Calculated properties

Task: estimate the r2SCAN+rVV10 result for Hf0.25Zr0.75O2 in the monoclinic P21/c structure with 4.69% O-site vacancies, uncompensated (fully relaxed, single Zr24Hf8O61 SQS).
Answer: mean BEC of Hf 5.41 e, mean BEC of Zr 5.02 e and mean BEC of O -2.68 e

Q: What does r2SCAN+rVV10 give for the etch step (*Ge)(*GeH)(*Si)Si(OH) + H2O(g) + H2O(g) → (*GeH)(*Si)Si(OH)2 + *GeH + H2O(g) (H2O breaking the Si-Ge back bond, with a second H2O as the proton's relay) on Si0.5Ge0.5(100)-2×1 with one H saturating the dangling bond of each dimer atom (central Si, starting bonds to O/Si/Ge/Ge = 1.66/2.36/2.40/2.47 Å, dissociation of the 2.40 Å bond, 1.22 nm² per cell) (remark: its k-points omit Γ, so the gap may be too wide; one random arrangement of the alloy)?
A: The calculated initial thin-slab band gap including surface states is 1.63 eV, the calculated thin-slab band gap including surface states at the transition state is 1.52 eV and the calculated thin-slab band gap including surface states after the reaction step and removal of any gaseous product is 1.75 eV.